DFT results

Pb<sub>4</sub>BiSbBr<sub>2</sub> (space group P-1, #2)
functional: LAK
density of states within about 0.4 eV of the Fermi level: 0.220 states/eV per atom

titanium diselenide (space group Pa-3, #205)
functional: LDA+SOC
density of states within about 0.4 eV of the Fermi level: 0.984 states/eV per atom

TaMo<sub>3</sub>Se<sub>6</sub>Te<sub>2</sub> (space group Cm, #8), under uniaxial strain of -1% in the [100] direction
functional: r2SCAN
density of states within about 0.4 eV of the Fermi level: 0.353 states/eV per atom

CuWS<sub>4</sub> (space group P2/c, #13), at p = 4 GPa
functional: HSE06
density of states within about 0.4 eV of the Fermi level: 0.375 states/eV per atom

Zr2CrWTa4C8 (space group P-1)
functional: OFR2
density of states within about 0.4 eV of the Fermi level: 0.326 states/eV per atom
spin polarisation near the Fermi level: -0.96 %
largest spin moment on one atom: 2.316 μB

Mn2AlGaGe2 (space group Imma), spins alternating (110) planes
functional: PBEsol
density of states within about 0.4 eV of the Fermi level: 0.799 states/eV per atom
largest spin moment on one atom: 2.183 μB
energy relative to the ferromagnetic start: 159.1 meV per Mn atom

NiIn2O4 (space group Imma)
functional: PBEsol
remark: doubtful
density of states within about 0.4 eV of the Fermi level: 0.334 states/eV per atom
spin polarisation near the Fermi level: -13.19 %

Mg<sub>3</sub>Cu<sub>2</sub>Zn<sub>2</sub>P<sub>4</sub> (space group P-3m1, #164), [11-20] axis strained by -2.4%, remaining dimensions unchanged
functional: HSE06
density of states within about 0.4 eV of the Fermi level: 0.033 states/eV per atom

Rh10SnGe5 (space group Pm)
functional: MS-B86bl
density of states within about 0.4 eV of the Fermi level: 0.521 states/eV per atom

PbGe<sub>11</sub>Si<sub>2</sub> (space group R3m, #160)
functional: PBEsol
density of states within about 0.4 eV of the Fermi level: 0.120 states/eV per atom

FeCoMn<sub>4</sub> (space group P2<sub>1</sub>/m, #11)
functional: r2SCAN
remark: doubtful
density of states within about 0.4 eV of the Fermi level: 0.698 states/eV per atom
spin polarisation near the Fermi level: -24.75 %
largest spin moment on one atom: 3.864 μB

MnZn13 (space group C2/m)
functional: vdW-DF-cx
density of states within about 0.4 eV of the Fermi level: 0.295 states/eV per atom
spin polarisation near the Fermi level: -12.56 %
largest spin moment on one atom: 1.361 μB